Calculated properties

Sc3ZnN (#221) by r2SCAN (remark: has imaginary modes; may be too low, without LO-TO splitting) => maximum phonon wavenumber 534 cm-1
Cr3B4 (#71) by r2SCAN => root-mean-square displacement of Cr along one axis at 0 K 0.037 angstrom, root-mean-square displacement of B along one axis at 0 K 0.052 angstrom
Mn2CoSn (#44), Mn 2p core level, reference: ferromagnetic MnP, in space group 62 by r2SCAN => BE relative to EF 638.76 eV, core-level shift 0.06 eV, core-level shift in the initial-state approximation -0.27 eV, final-state contribution to the core-level shift 0.33 eV
NaCuO2 (#12), mobile electrons by r2SCAN + spin-orbit coupling (remark: The undoped crystal's own electrons and holes change the coefficient by 10 μV/K or more up to 10¹⁸ per cm³ at 600 K and up to 10¹⁹ at 900 K, and the second set's often at heavier doping and lower temperature too. Those values hang on the gap, and on giving electrons and holes the same relaxation time. r2SCAN usually makes a gap too narrow. HSE06 gives these bands a gap of 2.52 eV) => max. power factor/τ (T = 300 K) 15 ×10¹⁰ W/(m K² s), max. power factor/τ (T = 600 K) 46 ×10¹⁰ W/(m K² s), max. power factor/τ (T = 900 K) 73 ×10¹⁰ W/(m K² s)
Sr3Al2HfO8 (P-3m1) by HSE06 => electronic dielectric constant 3.30, index of refraction (n) 1.82, birefringence 0.031, sub-bandgap reflectance 0.084, electronic contribution to the polarizability 20.1 Å³ per formula unit
BaSr3F8 (#221) by HSE06 => electronic dielectric constant 2.13, index of refraction (n) 1.46, birefringence 0.000, sub-bandgap reflectance 0.035, electronic contribution to the polarizability 13.4 Å³ per formula unit
Ag2HgSiTe4 (#121) by HSE06 + spin-orbit coupling => intrinsic thermopower at room temperature with a scattering rate proportional to the density of states -805 uV/K, intrinsic thermopower at 600 K with a scattering rate proportional to the density of states -404 uV/K, intrinsic thermopower at 900 K with a scattering rate proportional to the density of states -270 uV/K
C8H10CdK2N2 (#15), holes in the valence band by r2SCAN + spin-orbit coupling => thermoelectric power (TEP) at 900 K with doping of 1e+18 per cubic centimetre 743 uV/K, thermoelectric power (TEP) at 900 K with doping of 1e+19 per cubic centimetre 544 uV/K, thermoelectric power (TEP) at 900 K with doping of 1e+20 per cubic centimetre 346 uV/K, thermoelectric power (TEP) at 900 K with doping of 1e+21 per cubic centimetre 147 uV/K
Sr4Bi2S (#64), mobile electrons by r2SCAN + spin-orbit coupling (remark: The undoped crystal's own electrons and holes change the coefficient by 10 μV/K or more up to 10¹⁸ per cm³ at 900 K, and the second set's often at heavier doping and lower temperature too. Those values hang on the gap, and on giving electrons and holes the same relaxation time. r2SCAN usually makes a gap too narrow. HSE06 gives these bands a gap of 0.62 eV) => thermoelectric power (TEP) at 900 K with doping of 1e+18 per cubic centimetre -376 uV/K, thermoelectric power (TEP) at 900 K with doping of 1e+19 per cubic centimetre -249 uV/K, thermoelectric power (TEP) at 900 K with doping of 1e+20 per cubic centimetre -138 uV/K
Pr3Au3Bi4 (#220) by r2SCAN+rVV10 => average second-order on-site IFC of Pr atoms 84 N/m, average second-order on-site IFC of Au atoms 94 N/m, average second-order on-site IFC of Bi atoms 103 N/m
Tb3Mn2C6 (#176) by r2SCAN => pressure coefficient of the highest-frequency mode 6.8 cm-1/GPa, mode gamma of the highest-energy phonon 0.70, lowest mode gamma of vibrations at 50 cm-1 or higher 0.38, elastic bulk modulus 142 GPa
Ni4Nb2O9 (#60), T = 600 K by r2SCAN+U => κL along a 2.9 W/(m·K), b-direction phonon thermal conductivity kph 3.6 W/(m·K), κ_lat (c axis) 2.7 W/(m·K)
Tl2CrO4 (C2/m) by r2SCAN => F_vib(50 K) 54 meV atom⁻¹, F_vib(100 K) 47 meV atom⁻¹, F_vib(200 K) 23 meV atom⁻¹, F_vib(298 K) -9 meV atom⁻¹, F_vib(600 K) -144 meV atom⁻¹, F_vib(1000 K) -380 meV atom⁻¹
CoGe2 (#64), T = 600 K by r2SCAN => heat-carrier mean free path (median) 12 nm, median velocity of the phonons responsible for heat conduction 2.9 km s⁻¹, median τph (heat carriers) 3.4 ps
La5Sb3Br (#193) by PBEsol + spin-orbit coupling => ρ (I ∥ a) at room temperature 120 micro-ohm cm, ρc(300 K) 30 micro-ohm cm
Ba2Cu2HfS5 (C2/m) by r2SCAN + spin-orbit coupling (remark: The undoped crystal's own electrons and holes change the coefficient by 10 μV/K or more up to 10¹⁹ per cm³ at 600 K and up to 10²⁰ at 900 K, and the second set's often at heavier doping and lower temperature too. Those values, of which some even have their sign reversed, hang on the gap, and on giving electrons and holes the same relaxation time. r2SCAN usually makes a gap too narrow. HSE06 gives these bands a gap of 1.07 eV) => intrinsic carrier concentration at room temperature 6.5e+15 cm⁻³, intrinsic carrier concentration at 600 K 1.2e+18 cm⁻³, intrinsic carrier concentration at 900 K 1e+19 cm⁻³
Ca2ZnN2 (I4/mmm) by r2SCAN => axial strain εa (%) at a volume strain of 1% 0.39, per cent change in c-axis length for a unit-cell volume change of 1 per cent 0.21
BaUO2(PO4)F (P21/c), at 300 K by r2SCAN => heat-carrier mean free path (median) 6.1 nm, median velocity of the phonons responsible for heat conduction 1.7 km s⁻¹, median τph (heat carriers) 3.4 ps
YbAuSb (#186), mobile electrons by r2SCAN + spin-orbit coupling (remark: The undoped crystal's own electrons and holes change the coefficient by 10 μV/K or more up to 10²¹ per cm³ at 300 K, up to 10²¹ at 600 K and up to 10²¹ at 900 K, and the second set's often at heavier doping and lower temperature too. Those values hang on the overlap, and on giving electrons and holes the same relaxation time. r2SCAN can close a real gap) => thermoelectric power (TEP) at room temperature with doping of 1e+18 per cubic centimetre -61 uV/K, thermoelectric power (TEP) at room temperature with doping of 1e+19 per cubic centimetre -61 uV/K, thermoelectric power (TEP) at room temperature with doping of 1e+20 per cubic centimetre -62 uV/K, thermoelectric power (TEP) at room temperature with doping of 1e+21 per cubic centimetre -55 uV/K
Sr4SbAsO (#107) by r2SCAN+rVV10 => isochoric specific heat capacity (298 K) 0.294 kJ/(kg K)
SnGeVO6 (#102) by r2SCAN+U => average Sn vibrational frequency ωav 213 cm-1, average Ge vibrational frequency ωav 266 cm-1, average V vibrational frequency ωav 319 cm-1, average O vibrational frequency ωav 488 cm-1
CaCu6O8 (#225) by r2SCAN => average phonon frequency ⟨ω⟩ 348 cm-1, equivalent Debye temperature for the first phonon frequency moment 668 K, width of the largest phonon bandgap 0 cm-1, ZPE 64.7 meV atom⁻¹, isochoric specific heat capacity (298 K) 0.529 kJ/(kg K)
palmierite-type Sr3V2O8, mobile electrons by HSE06 + spin-orbit coupling => max. power factor/τ (T = 300 K) 15 ×10¹⁰ W/(m K² s), max. power factor/τ (T = 600 K) 23 ×10¹⁰ W/(m K² s), max. power factor/τ (T = 900 K) 24 ×10¹⁰ W/(m K² s)
BaCaF4 (#123) by r2SCAN => wavenumber ν̃ of the most intense IR line 185 cm-1, integrated intensity of the strongest infrared absorption band 836 km/mol, total infrared intensity 1510 km/mol, maximum polar-mode LO frequency ωLO 410 cm-1